Calculated properties

When a Cl atom (in BCl; bonded to B) of reacted BCl3 (split into BCl (on W) and 2 × Cl (on W)) on bare W(110) (coverage 0.88 per nm²) is calculated with RPBE ΔSCF on r²SCAN+rVV10 geometries (remark: its lab check passed, but had no case like this; other products may be lower), the core-level Cl 2p3/2 binding energy (from the Fermi level, calibrated to one measured line) is 198.51 eV.
When a Cl atom (in Cl3Ta; bonded to Ta) of reacted TaCl5 (split into Cl3Ta (on Co and Si), Cl (on Si) and Cl (on Co and Si)) on bare CoSi2(111) slab whose topmost trilayer is Si–Co–Si (coverage 0.91 per nm²) is calculated with PBEsol ΔSCF on r²SCAN+rVV10 geometries (remark: its lab check passed, but had no case like this; other products may be lower), the core-level Cl 2p3/2 binding energy (from the Fermi level, calibrated to one measured line) is 198.10 eV.
When a Cl atom (bonded to Mo) of intact adsorbed MoO2Cl2 on clean (10-10)-oriented AlN surface (coverage 1.08 per nm²) is calculated with r²SCAN ΔSCF on r²SCAN+rVV10 geometries (remark: its lab check passed, but had no case like this; partly dissociated, with a bond stretched by over 18%; at best metastable, as a reacted form is lower; less sure, as electrons probably drifted into a level that the hole pulls down), the core-level Cl 2p3/2 binding energy (from the vacuum level of the adsorbate-free surface, calibrated to one measured line) is 204.11 eV.
We ran r²SCAN ΔSCF on r²SCAN+rVV10 geometries on a Cl atom (in Cl2Si; bonded to Si) of reacted SiH2Cl2 (split into Cl2Si (on Rh) and 2 × H (on Rh)) on bare Rh(111) surface (coverage 1.01 per nm²) (remark: its lab check passed, but had no case like this; other products may be lower) and found that its core-level Cl 2p3/2 binding energy (from the Fermi level, calibrated to one measured line) is 198.97 eV.
We ran PBEsol ΔSCF on r²SCAN+rVV10 geometries on a Cl atom (bonded to Ti of the surface) of reacted MoO2Cl2 (split into ClMoO2 (on Si and Ti) and Cl (on Ti)) on bare C54-TiSi2(001) (coverage 0.64 per nm²) (remark: its lab check passed, but had no case like this; the thin slab distorts; the surface is metastable, as it has a lower form; other products may be lower) and found that its core-level Cl 2p3/2 binding energy (from the Fermi level, calibrated to one measured line) is 198.13 eV.
When a surface Cl atom (bonded to In of the adsorbate; 2.6 Å above the adsorbate-free surface's top heavy atom) beside reacted InMe3 (split into C2H6ClIn (with Cl from the slab, with no bond to the surface) and CH3 (on Si)) on Cl-terminated Si(100)-(2×1) (one Cl per dimer atom) (coverage 0.85 per nm²) is calculated with PBEsol ΔSCF on r²SCAN+rVV10 geometries (remark: its lab check passed, but had no case like this; other products may be lower), the core-level Cl 2p3/2 binding energy (from the vacuum level of the adsorbate-free surface, calibrated to one measured line) is 203.26 eV.
We ran HSE06 ΔSCF on r²SCAN+rVV10 geometries on a Cl atom (bonded to 2 Zn of the surface) of the adsorbed product of the step HfCl4 → HfCl3* + Cl* on pristine wurtzite ZnO(10-10) (coverage 0.75 per nm²) (remark: its lab check passed, but had no case like this; the product may have lower forms) and found that its core-level Cl 2p3/2 binding energy (from the vacuum level of the adsorbate-free surface, calibrated to one measured line) is 203.50 eV.
When a Cl atom (bonded to Al) of intact adsorbed AlCl3 on clean NiSi(010) (Pnma setting, b the shortest axis) (coverage 0.89 per nm²) is calculated with RPBE ΔSCF on r²SCAN+rVV10 geometries (remark: its lab check passed, but had no case like this; the thin slab distorts; the surface is metastable, as it has a lower form; a charge-transfer final state, so the main line may lie higher), the core-level Cl 2p3/2 binding energy (from the Fermi level, calibrated to one measured line) is 198.95 eV.
When a Cl atom (bonded to Si, and to Ru of the surface) of intact adsorbed SiCl2 on Ru(0001)-p(2×2)-O (θ = 1/4, hcp sites) (coverage 0.99 per nm²) is calculated with r²SCAN ΔSCF on r²SCAN+rVV10 geometries (remark: its lab check passed, but had no case like this; a bond of the surface opens), the core-level Cl 2p3/2 binding energy (from the Fermi level, calibrated to one measured line) is 198.77 eV.
We ran PBEsol ΔSCF on r²SCAN+rVV10 geometries on a Cl atom (bonded to O of the surface) of reacted Cl2 (split into Cl (on O) and Cl (on Zr)) on pristine (-111) facet of m-ZrO2 (coverage 0.75 per nm²) (remark: its lab check passed, but had no case like this; other products may be lower; less sure, as electrons probably drifted into a level that the hole pulls down) and found that its core-level Cl 2p3/2 binding energy (from the vacuum level of the adsorbate-free surface, calibrated to one measured line) is 205.62 eV.
We ran HSE06 ΔSCF on r²SCAN+rVV10 geometries on a Cl atom (bonded to B; accepting 2 H bonds from O) of intact adsorbed BCl3 on amorphous InGaZnO4 with a surface OH density of 6.9 nm⁻² (coverage 0.86 per nm²) (remark: its lab check passed, but had no case like this; one small patch, and a learned potential made the glass; the surface is metastable, as it has a lower form; a bond of the surface opens) and found that its core-level Cl 2p3/2 binding energy (from the vacuum level of the adsorbate-free surface, calibrated to one measured line) is 204.14 eV.
We ran HSE06 ΔSCF on r²SCAN+rVV10 geometries on a Cl atom (in ClMoO2; bonded to Mo, and to Y of the surface) of reacted MoO2Cl2 (split into ClMoO2 (on O and Y) and Cl (on Y)) on bare (111) surface of cubic bixbyite Y2O3 (coverage 0.52 per nm²) (remark: its lab check passed, but had no case like this; other products may be lower) and found that its core-level Cl 2p3/2 binding energy (from the vacuum level of the adsorbate-free surface, calibrated to one measured line) is 203.41 eV.
When a Cl atom (bonded to Mo) of intact adsorbed MoO2Cl2 on Ge(100)-p(2×2) (clean, buckled dimers) (coverage 0.78 per nm²) is calculated with r²SCAN ΔSCF on r²SCAN+rVV10 geometries (remark: its lab check passed, but had no case like this; less sure, as electrons probably drifted into a level that the hole pulls down), the core-level Cl 2p3/2 binding energy (from the vacuum level of the adsorbate-free surface, calibrated to one measured line) is 203.29 eV.
We ran r²SCAN ΔSCF on r²SCAN+rVV10 geometries on a Cl atom (in BCl3HHfO2; bonded to Hf; one of 3 alike) of the adsorbed product of the step B-O-H* + HfCl4 → B-O-HfCl3* + HCl (earlier: BCl3 binds at O-H and loses Cl as HCl, then H2O replaces the grafted group's Cl with OH, releasing HCl (twice)) on α-cristobalite SiO2(101) surface with 4.9 single silanol groups per nm² (coverage 0.61 per nm²) (remark: its lab check passed, but had no case like this; the product may have lower forms) and found that its core-level Cl 2p3/2 binding energy (from the vacuum level of the adsorbate-free surface, calibrated to one measured line) is 204.44 eV.
When a Cl atom (bonded to Si, and to Ru of the surface; one of 2 alike) of intact adsorbed SiHCl3 on bare RuAl(110) (coverage 1.00 per nm²) is calculated with RPBE ΔSCF on r²SCAN+rVV10 geometries (remark: its lab check passed, but had no case like this; at best metastable, as a reacted form is lower), the core-level Cl 2p3/2 binding energy (from the Fermi level, calibrated to one measured line) is 200.59 eV.
When a Cl atom (in Cl3Hf; bonded to Hf; Cl-Hf 2.37 Å) of the adsorbed product of the step HfCl4 → HfCl3* + Cl* on bare bixbyite In2O3(111) (coverage 0.56 per nm²) is calculated with r²SCAN ΔSCF on r²SCAN+rVV10 geometries (remark: its lab check passed, but had no case like this; the product may have lower forms), the core-level Cl 2p3/2 binding energy (from the vacuum level of the adsorbate-free surface, calibrated to one measured line) is 203.06 eV.
We ran r²SCAN ΔSCF on r²SCAN+rVV10 geometries on a Cl atom (in Cl3Hf; bonded to Hf, and to Hf of the surface; Cl-Hf 2.50 Å, Cl-surface Hf 2.69 Å) of the adsorbed product of the step O-H* + HfCl4 → O-HfCl3* + HCl on hydroxylated (-111) surface of monoclinic HfO2 with 2.3 terminal and 2.3 bridging OH groups per nm² (coverage 0.76 per nm²) (remark: its lab check passed, but had no case like this; the product may have lower forms) and found that its core-level Cl 2p3/2 binding energy (from the vacuum level of the adsorbate-free surface, calibrated to one measured line) is 203.93 eV.
When a Cl atom (bonded to Al) of gaseous chlorodiethylaluminium (AlEt2Cl) (isolated molecule) is calculated with HSE06 ΔSCF on r²SCAN+rVV10 geometries (remark: its lab check passed, but lacked some of these elements), the core-level Cl 2p3/2 binding energy (from the vacuum level, calibrated to one measured line) is 205.22 eV and the core-level Cl 2p3/2 binding-energy shift (relative to Cl bonded to H in gaseous HCl) is -2.17 eV.
We ran r²SCAN ΔSCF on r²SCAN+rVV10 geometries on a Cl atom (bonded to Ti of the surface; accepting an H bond from O; one of 2 alike) of reacted Cl2 (split into 2 × Cl (on Ti)) on TiN(111), with a full layer of O in the places of the next N, and H on one O in three (coverage 1.08 per nm²) (remark: its lab check passed, but had no case like this; an idealized termination; other products may be lower) and found that its core-level Cl 2p3/2 binding energy (from the Fermi level, calibrated to one measured line) is 198.55 eV.
When a Cl atom (bonded to Al of the surface) of reacted Cl2 (split into Cl (on O) and Cl (on Al)) on bare (0001) surface of α-Al2O3 (coverage 0.73 per nm²) is calculated with HSE06 ΔSCF on r²SCAN+rVV10 geometries (remark: its lab check passed, but had no case like this; other products may be lower), the core-level Cl 2p3/2 binding energy (from the vacuum level of the adsorbate-free surface, calibrated to one measured line) is 202.76 eV.
When a Cl atom (bonded to Al and 2 Ni of the surface) of reacted GaCl3 (split into Cl2Ga (on Al and Ni) and Cl (on Al and Ni)) on bare NiAl(110) (coverage 1.08 per nm²) is calculated with RPBE ΔSCF on r²SCAN+rVV10 geometries (remark: its lab check passed, but had no case like this; other products may be lower), the core-level Cl 2p3/2 binding energy (from the Fermi level, calibrated to one measured line) is 198.93 eV.
We ran r²SCAN ΔSCF on r²SCAN+rVV10 geometries on a Cl atom (in Cl4Mo; bonded to Mo, and to Mo of the surface; one of 2 alike) of the adsorbed product of the step MoCl5 → MoCl4* + Cl* on bare Mo(110) surface (coverage 0.89 per nm²) (remark: its lab check passed, but had no case like this; the product may have lower forms) and found that its core-level Cl 2p3/2 binding energy (from the Fermi level, calibrated to one measured line) is 198.89 eV.
When a Cl atom (bonded to Ga) of gaseous chlorodimethylgallium (GaMe2Cl) (isolated molecule) is calculated with RPBE ΔSCF on r²SCAN+rVV10 geometries (remark: its lab check passed, but lacked some of these elements), the core-level Cl 2p3/2 binding energy (from the vacuum level, calibrated to one measured line) is 204.78 eV and the core-level Cl 2p3/2 binding-energy shift (relative to Cl bonded to H in gaseous HCl) is -2.61 eV.
When a Cl atom (in ClHSi; bonded to Si, and to Ir of the surface) of reacted SiH2Cl2 (split into ClHSi (on Ir and O), OH (with O from the slab, with no bond to the surface) and Cl (on Ir)) on Ir(111) with a quarter monolayer of O adsorbed at fcc hollows in a (2×2) pattern (coverage 0.98 per nm²) is calculated with RPBE ΔSCF on r²SCAN+rVV10 geometries (remark: its lab check passed, but had no case like this; other products may be lower), the core-level Cl 2p3/2 binding energy (from the Fermi level, calibrated to one measured line) is 198.74 eV.